Computed values

Crystal & Symmetry & System & experiment & Functional & Result \\
\hline
InPdTe$_{4}$ & #10 & - & - & r2SCAN+rVV10 & density 7.49 g/cm3; energy above the lowest-energy combination of other phases 50 meV per atom; cohesive energy 3.15 eV/atom; N(E$_{F}$) 0.36 per eV per atom \\
BaCo$_{2}$F$_{12}$Fe$_{2}$Pb & #9 & - & - & HSE06 & density 4.85 g/cm3; energy above the lowest-energy combination of other phases 48 meV per atom \\
NiSeSi$_{3}$Y$_{2}$ & #63 & - & - & r2SCAN & density 5.09 g/cm3; cohesive energy 5.22 eV/atom; N(E$_{F}$) 0.359 per eV per atom \\
AgCu$_{2}$NbTe$_{4}$ & #111 & - & - & r2SCAN+rVV10 & density 6.31 g/cm3; energy above the lowest-energy combination of other phases -3 meV per atom; cohesive energy 3.84 eV/atom \\
MgN$_{2}$Zr & #227 & - & - & r2SCAN & density 5.18 g/cm3; cohesive energy 5.84 eV/atom \\
NaLi5Mo2Te3Se4 & P312 & - & - & r2SCAN+rVV10 & density 4.81 g/cm3; energy above the lowest-energy combination of other phases 88 meV per atom; cohesive energy 3.56 eV/atom \\
Li24V8O31(O2) & Cm & - & - & r2SCAN & density 2.69 g/cm3; energy above the lowest-energy combination of other phases 24 meV per atom; cohesive energy 5.09 eV/atom \\
Co$_{12}$InN$_{3}$Zn$_{3}$ & #38 & - & - & r2SCAN & density 8.57 g/cm3; energy above the lowest-energy combination of other phases 62 meV per atom; cohesive energy 4.08 eV/atom; N(E$_{F}$) 0.34 per eV per atom \\
Hf$_{5}$La$_{3}$N$_{10}$Y$_{2}$ & #160 & - & - & r2SCAN & density 9.79 g/cm3; energy above the lowest-energy combination of other phases 19 meV per atom; cohesive energy 6.84 eV/atom; N(E$_{F}$) 0.24 per eV per atom \\
GaTaZn$_{2}$ & #139 & - & - & r2SCAN & density 10.22 g/cm3; energy above the lowest-energy combination of other phases 170 meV per atom; cohesive energy 3.45 eV/atom; N(E$_{F}$) 0.39 per eV per atom \\
Zr5Pd6Sn9 & Pnna & - & - & r2SCAN & density 8.17 g/cm3; energy above the lowest-energy combination of other phases 41 meV per atom; cohesive energy 4.78 eV/atom; N(E$_{F}$) 0.21 per eV per atom \\
CuGaSiTe$_{4}$ & #82 & - & CuGaSiTe4 (tetragonal): density = 5.25 g/cm³ (calculated from X-ray cell) & r2SCAN+rVV10 & density 5.62 g/cm3; energy above the lowest-energy combination of other phases -2 meV per atom; cohesive energy 3.36 eV/atom \\
Ir$_{5}$NbSn$_{2}$ & #65 & no spin & - & r2SCAN & density 14.19 g/cm3; cohesive energy 6.31 eV/atom; N(E$_{F}$) 0.623 per eV per atom \\
Re3Pt4 & P63/m & - & - & r2SCAN & density 21.34 g/cm3; energy above the lowest-energy combination of other phases 64 meV per atom; cohesive energy 6.60 eV/atom; N(E$_{F}$) 0.72 per eV per atom \\
Hf$_{9}$Mo$_{4}$P & #194 & - & - & r2SCAN & density 12.17 g/cm3; energy above the lowest-energy combination of other phases -8 meV per atom; cohesive energy 6.31 eV/atom; N(E$_{F}$) 0.57 per eV per atom \\
ordered CuGaTe$_{0.5}$Se$_{1.5}$ & #5 & - & - & r2SCAN & density 5.66 g/cm3; energy above the lowest-energy combination of other phases 14 meV per atom; cohesive energy 3.42 eV/atom \\
HgIn$_{4}$Te$_{3}$ & #13 & - & - & r2SCAN+rVV10 & density 7.40 g/cm3; energy above the lowest-energy combination of other phases 42 meV per atom; cohesive energy 2.65 eV/atom; N(E$_{F}$) 0.31 per eV per atom \\
C$_{7}$Y & #12 & - & - & r2SCAN+D4 & density 3.53 g/cm3; energy above the lowest-energy combination of other phases 62 meV per atom; N(E$_{F}$) 0.19 per eV per atom \\
ordered Sr$_{2.5}$Ca$_{0.5}$Ir$_{2}$O$_{9}$ & #1 & - & - & r2SCAN & density 6.30 g/cm3; energy above the lowest-energy combination of other phases 27 meV per atom; cohesive energy 5.11 eV/atom \\
HfV$_{26}$ & #229 & - & - & r2SCAN & density 6.61 g/cm3; cohesive energy 4.73 eV/atom; N(E$_{F}$) 0.96 per eV per atom \\
ordered Ba$_{0.5}$Ca$_{0.5}$Sc$_{3}$Au$_{4}$Ge$_{4}$ & #143 & - & - & r2SCAN & density 8.92 g/cm3; energy above the lowest-energy combination of other phases 52 meV per atom; cohesive energy 4.35 eV/atom; N(E$_{F}$) 0.22 per eV per atom \\
Cu$_{2}$FePd$_{5}$Pt$_{4}$ & #123 & - & - & r2SCAN & density 14.41 g/cm3; energy above the lowest-energy combination of other phases 14 meV per atom; cohesive energy 4.79 eV/atom; N(E$_{F}$) 0.93 per eV per atom \\
CuSbY & #160 & - & - & r2SCAN & density 6.87 g/cm3; cohesive energy 4.35 eV/atom; N(E$_{F}$) 0.369 per eV per atom \\
As$_{2}$Cu$_{2}$Zr & #164 & - & - & r2SCAN+rVV10 & density 7.23 g/cm3; energy above the lowest-energy combination of other phases 6 meV per atom; cohesive energy 4.66 eV/atom; N(E$_{F}$) 0.13 per eV per atom \\
ScTaC & F-43m & - & - & r2SCAN & density 8.63 g/cm3; energy above the lowest-energy combination of other phases 77 meV per atom; cohesive energy 7.10 eV/atom; N(E$_{F}$) 0.35 per eV per atom \\
PrCrO3 & Pnma & - & density = 6.949 g/cm³ (perovskite, from unit-cell volume) & r2SCAN+U & density 6.85 g/cm3; energy above the lowest-energy combination of other phases -128 meV per atom \\
Rb$_{2}$UO$_{4}$ (rubidium uranate) & #139 & - & - & r2SCAN+U & density 5.92 g/cm3; energy above the lowest-energy combination of other phases -90 meV per atom \\
ordered LaTa$_{1.5}$Nb$_{1.5}$O$_{9}$ & #174 & - & - & r2SCAN & density 5.05 g/cm3; energy above the lowest-energy combination of other phases 293 meV per atom; cohesive energy 6.87 eV/atom \\
IrO$_{6}$Sc$_{2}$ & #136 & - & - & r2SCAN & density 5.98 g/cm3; energy above the lowest-energy combination of other phases 47 meV per atom; cohesive energy 6.00 eV/atom \\
Nb$_{5}$O$_{13}$Rb & #13 & - & - & r2SCAN & density 4.81 g/cm3; energy above the lowest-energy combination of other phases 21 meV per atom; cohesive energy 6.53 eV/atom \\
rock salt barium sulfide & #225 & - & density = 4.25 g/cm³ (given as specific gravity), cohesive energy = 4.7 eV per atom (from formation heats) & r2SCAN+rVV10 & density 4.30 g/cm3; energy above the lowest-energy combination of other phases -327 meV per atom; cohesive energy 5.09 eV/atom \\
Tl2Sc7N6 & P63/mmc & - & - & r2SCAN+rVV10 & density 6.49 g/cm3; energy above the lowest-energy combination of other phases 29 meV per atom; cohesive energy 6.03 eV/atom; N(E$_{F}$) 0.23 per eV per atom \\